Computed values

NbV2Sn2S10 (P-3m1), Hf at the Sn position, sublattice concentration 1/6
functional: HSEsol
total magnetic moment per cell: 6.189 μB
maximum site-projected spin moment: 1.186 μB

stannite Cu2HgSiTe4, Nb at the Hg position, sublattice concentration 1/5
functional: DFT (PBEsol)
remark: doubtful: a missing or small moment may come from starting with too little spin, or none
total magnetic moment per cell: 0.500 μB
maximum site-projected spin moment: 0.384 μB

cubic SrTiO3 (Pm-3m), neutral Ti-on-Sr antisite, 40-atom cell
functional: SCAN+rVV10
remark: doubtful: the cell's symmetry or starting geometry may have kept it from a lower structure
total magnetic moment per cell: 2 μB
maximum site-projected spin moment: 1.694 μB

MgGaSnN3 (Cc), neutral Ga-site vacancy, periodic cell with 36 atoms
functional: DFT-LDA
total magnetic moment per cell: 3 μB
maximum site-projected spin moment: 0.859 μB